Calculated properties

Calculations on Ru_5 on NH-terminated TiN(111), NH filling every site of the next N layer with r2SCAN+rVV10 (remark: an idealized termination; this method missed its lab check; reactions weren't searched for, so a lower one may exist) yield a relative energy of the surface-bond-cleaving geometry versus the lowest-lying intact geometry of -3.69 eV.

Calculations on a 5-atom niobium cluster supported on β-Si₃N₄(10-10) bearing 4.5 NH₂ and 4.5 NH per square nanometre with r2SCAN+rVV10 (remark: this method missed its lab check; reactions weren't searched for, so a lower one may exist) yield a relative energy of the surface-bond-cleaving geometry versus the lowest-lying intact geometry of -2.00 eV.